amorphous SiO$_{2}$ with 4.1 OH/nm², band of the bend of OH bonded to Si (mixed with the Si-O stretch of OH bonded to Si; the higher in wavenumber of 2 such; one mode per cell) at the reacting site before the step O-H* + O-HfBr3* → (O)2HfBr2* + HBr (earlier: HfBr4 binds at O-H and loses Br as HBr), simulation cell of 1.5 nm² by r2SCAN+rVV10 (remark: such values missed their lab check in r2SCAN+rVV10; one small patch, and a learned potential made the glass) -> harmonic frequency 933 cm^-1